Computed values

r2SCAN predicts that arsenic substituting for silicon at the (211) twin boundary in C11b WSi2 (most favorable segregation site, 1 solute per 0.85 nm²) has a d_min(As-Si) at the As solute of 2.65 Å, a d_min(As-W) at the As solute of 2.66 Å, an atoms-in-molecules (AIM) charge of the As solute atom of -0.38 e and a Voronoi cell volume of the As solute of 15.8 Å³. r2SCAN gives arsenic substituting for silicon at the (211) twin boundary in C11b MoSi2 (most favorable segregation site, 1 solute per 0.85 nm²) a d_min(As-Si) at the As solute of 2.63 Å, a d_min(As-Mo) at the As solute of 2.67 Å, an atoms-in-molecules (AIM) charge of the As solute atom of -0.40 e and a Voronoi cell volume of the As solute of 15.8 Å³.